{"formula": "a-SiO2 (1.4 free OH nm⁻²)", "case": "etch step (*O)2SiF2 + HF(g) + NH3(g) → (*O)SiF3 + *OH + NH3(g) (HF breaking the Si-O back bond, with NH3 as the proton's relay; once the site has reacted with 1 HF), at the Si that starts bonded to F at 1.58, F at 1.58, O at 1.59 and O at 1.61 Å, whose 1.59 Å bond breaks, 1.45 nm² cell", "xc": "rev-vdW-DF2//r2SCAN+rVV10", "remark": "not checked against measurements; one patch of a glass that a learned potential made; one site of one small amorphous model; the surface is metastable, as it has a lower form", "co-adsorption energy of both molecules before reaction (negative if bound) [eV]": -1.28}